r2SCAN+rVV10 gives Tc₃Nb₃Li₂Te₆ (space group P6̄) a ΔH_f of -0.53 eV/atom.
DFT-r2SCAN gives MoTiGdN₄ (space group C2/m) a ΔH_f of -1.26 eV/atom.
DFT-r2SCAN predicts that Zn₂Au₂AgK (space group Cmmm) has a ΔH_f of -0.21 eV/atom.
DFT-PBE gives ZnWO4 (space group F-43m) a ΔH_f of -1.96 eV/atom. Experiment gives ZnWO4 (P2/c) a formation enthalpy of -293 kcal/mol (298 K).
r2SCAN+rVV10 gives Pd₃Rb₂Se₄ (space group Fmmm) a ΔH_f of -0.81 eV/atom.
DFT-PBE predicts that MgNi2Sn (space group Fm-3m) has a ΔH_f of -0.27 eV/atom.
DFT-r2SCAN predicts that Al₂Ru₆Ca₃Ge₄ (space group I4/mmm) has a ΔH_f of -0.47 eV/atom.
DFT-PBEsol gives SnFe₃Sb₂ (space group Cmmm) a ΔH_f of 0.04 eV/atom.
DFT-PBE gives Zn₂Cu₅Tb₂ (space group Cmc2₁) (spin polarization neglected) a ΔH_f of -0.24 eV/atom.
r2SCAN+rVV10 gives AuZnLiS₂ (space group Pccm) a ΔH_f of -0.74 eV/atom.
DFT-r2SCAN predicts that Mg₂CeSi₂ (space group P4/mmm) has a ΔH_f of -0.48 eV/atom.
DFT-PBE gives LiB6S3 (space group C2/m) a ΔH_f of -0.39 eV/atom.